Computed values

Calculations on orthorhombic ordered Sr₀.₅Ca₀.₅Pd (Amm2, #38) with r2SCAN meta-GGA yield a g(E_F) of 0.29 per eV per atom.
Calculations on K3AgMo2O8 (P-3m1) with r2SCAN meta-GGA yield a V_zz at the Ag nucleus of -5.28 ×10²¹ V/m², a (V_xx − V_yy)/V_zz at the Ag site of 0.00, a V_zz at the Mo nucleus of -5.38 ×10²¹ V/m², a (V_xx − V_yy)/V_zz at the Mo site of 0.00, a magnitude of C_Q(Mo) of 2.86 MHz and a highest zero-field quadrupole resonance frequency of the Mo nuclei of 0.859 MHz.
With r2SCAN meta-GGA, we obtain for orthorhombic Al₂Cu₃Pd (Fddd, #70) a hyperbolic window width of 0.00 eV and a mean imaginary part of the interband dielectric function from 800 to 2500 nm of 35.
Calculations on triclinic KNa₂P₃O₆N₃H₃·2H₂O (P-1, #2) with r2SCAN meta-GGA yield a Pugh's ratio B/G of 1.94, a longitudinal elastic wave velocity (v_l) of 4.89 km/s, a transverse wave speed c_T of 2.70 km/s, a mean sound velocity v_m of 3.01 km/s, a T_D of 409 K and a glass limit of κ_lat of 1.2 W/(m·K).